DFT results

alpha-Al2O3 (R-3c, no. 167), Mn-for-Al substitution, charge -1, spin 5/2, about C3 symmetry, nucleus: Al with 6 O at 1.85 to 1.99 Å, 3.41 Å from the atom with the most spin, mean of 3 alike / PBEsol on HSE06 geometries (remark: the isotropic part lacks core polarization) / isotropic ²⁷Al hyperfine coupling a 2.27 MHz / axial ²⁷Al hyperfine coupling b (A∥ = a + 2b) 0.58 MHz
wurtzite AlN (P63mc), S on N's site next to a vacancy of N, charge +1, spin 1/2, about C1 symmetry, nucleus: Al with 4 N at 1.88 to 1.89 Å, 6.02 Å from the atom with the most spin / r²SCAN on HSE06 geometries (remark: the isotropic part lacks core polarization) / isotropic ²⁷Al hyperfine coupling a 16.2 MHz / axial ²⁷Al hyperfine coupling b (A∥ = a + 2b) 1.47 MHz